crystal	space group	case	functional	result
full-Heusler MnCo2Ge	-	+2% biaxial strain in the (111) plane, other dimensions held	PBEsol+DMFT	largest paramagnetic-state d-shell local moment at long times 3.450 Bohr magnetons; largest equal-time local magnetic moment of any d shell 3.621 Bohr magnetons
Br3F	Cmc2_1	-	v2-sregTM	direction-averaged hole mass mh (harmonic mean) 3.489 m_0